Compound & Symmetry & Case & Functional & Remark & E$_{surf}$ [J m⁻²] \\
\hline
yttrium orthoborate (YBO$_3$) & Pnma, orthorhombic & (010)-oriented surface & DFT-r2SCAN & may be polar & 2.00 \\
ZrNbSi(103) surface & Pnma, orthorhombic & - & DFT-r2SCAN & - & 2.36 \\
Zn$_7$Al$_2$Sn$_2$GeTe$_8$(001) surface & P$\bar{4}$m2, tetragonal & - & r2SCAN+rVV10 & may be polar & 1.18 \\
MoFe$_2$B$_4$(101) surface & Immm, orthorhombic & - & DFT-r2SCAN & - & 2.15 \\
Tl3CuTeSe & I213 & (321) surface & r2SCAN+rVV10 & perhaps lowered by a distortion & 0.17 \\
Ce$_2$MnSe$_4$(101) surface & P2$_1$, monoclinic & - & DFT-r2SCAN & perhaps lowered by a distortion & 0.44 \\
tricalcium diphosphide (Ca$_3$P$_2$) & R$\bar{3}$c, rhombohedral & (01$\bar{1}$2)-oriented surface & DFT-r2SCAN & - & 0.63 \\
orthorhombic cobalt ditelluride(101) surface & Pnnm, orthorhombic & - & DFT-r2SCAN & - & 0.39 \\